First-principles data

We ran r²SCAN+rVV10 on HfP2S6 in R3 and found that its Pugh's ratio B/G is 1.43, its longitudinal sound velocity is 3.48 km s⁻¹, its shear-wave speed c_s is 2.09 km s⁻¹, its mean acoustic wave velocity is 2.32 km s⁻¹, its Debye temperature (Θ_D) is 241 K and its minimum lattice thermal conductivity is 0.52 W/m·K.
When Sr2PtSbN in P4/mmm is calculated with r²SCAN+rVV10 (remark: metallic, and in good metals electrons carry most of the heat), the Pugh's ratio B/G is 1.81, the longitudinal sound velocity is 4.22 km s⁻¹, the shear-wave speed c_s is 2.38 km s⁻¹, the mean acoustic wave velocity is 2.64 km s⁻¹, the Debye temperature (Θ_D) is 272 K and the minimum lattice thermal conductivity is 0.60 W/m·K.
We ran DFT (r2SCAN) on Pd2Ag3Au6 in C2/m (remark: metallic, and in good metals electrons carry most of the heat) and found that its Pugh's ratio B/G is 4.72, its longitudinal sound velocity is 3.46 km s⁻¹, its shear-wave speed c_s is 1.41 km s⁻¹, its mean acoustic wave velocity is 1.59 km s⁻¹, its Debye temperature (Θ_D) is 185 K and its minimum lattice thermal conductivity is 0.53 W/m·K.
We ran r²SCAN+rVV10 on La2CoZnSb (lanthanum cobalt zinc antimonide) in P4/mmm, no. 123 (remark: metallic, and in good metals electrons carry most of the heat) and found that its Pugh's ratio B/G is 1.91, its longitudinal sound velocity is 4.09 km s⁻¹, its shear-wave speed c_s is 2.27 km s⁻¹, its mean acoustic wave velocity is 2.53 km s⁻¹, its Debye temperature (Θ_D) is 258 K and its minimum lattice thermal conductivity is 0.56 W/m·K.
We ran DFT (r2SCAN) on La2PtAu2 intermetallic in C2/m, no. 12 (remark: metallic, and in good metals electrons carry most of the heat) and found that its Pugh's ratio B/G is 3.17, its longitudinal sound velocity is 2.88 km s⁻¹, its shear-wave speed c_s is 1.36 km s⁻¹, its mean acoustic wave velocity is 1.53 km s⁻¹, its Debye temperature (Θ_D) is 155 K and its minimum lattice thermal conductivity is 0.36 W/m·K.
We ran r²SCAN+rVV10 on BiIn3Te4 (bismuth indium telluride) in Immm, no. 71 (remark: metallic, and in good metals electrons carry most of the heat) and found that its Pugh's ratio B/G is 3.27, its longitudinal sound velocity is 3.04 km s⁻¹, its shear-wave speed c_s is 1.42 km s⁻¹, its mean acoustic wave velocity is 1.59 km s⁻¹, its Debye temperature (Θ_D) is 151 K and its minimum lattice thermal conductivity is 0.33 W/m·K.
We ran DFT (r2SCAN) on Dy2ReC2 (dysprosium rhenium carbide) in Pnma, no. 62 (remark: metallic, and in good metals electrons carry most of the heat) and found that its Pugh's ratio B/G is 1.67, its longitudinal sound velocity is 4.70 km s⁻¹, its shear-wave speed c_s is 2.71 km s⁻¹, its mean acoustic wave velocity is 3.01 km s⁻¹, its Debye temperature (Θ_D) is 352 K and its minimum lattice thermal conductivity is 0.87 W/m·K.
When B2 LuPd is calculated with DFT (r2SCAN) (remark: metallic, and in good metals electrons carry most of the heat), the Pugh's ratio B/G is 2.79, the longitudinal sound velocity is 3.73 km s⁻¹, the shear-wave speed c_s is 1.84 km s⁻¹, the mean acoustic wave velocity is 2.06 km s⁻¹, the Debye temperature (Θ_D) is 226 K and the minimum lattice thermal conductivity is 0.56 W/m·K.